Calculated properties

Formula & Symmetry & System & Method & Result \\
\hline
NiFe$_{4}$W$_{3}$O$_{16}$ & C2 & - & r²SCAN+U & density 7.01 g/cm³; energy above competing phases 50 meV/atom \\
MgGe2O5 & P-1 & no spin & r²SCAN+U & density 5.11 g/cm³ \\
TiAsO3 & P21/c & - & r²SCAN+U+rVV10 & density 4.46 g/cm³; energy above competing phases 79 meV/atom \\
silver orthovanadate & P2$_{1}$3 & - & r²SCAN & density 6.48 g/cm³; energy above competing phases 109 meV/atom; cohesive energy 4.24 eV/atom \\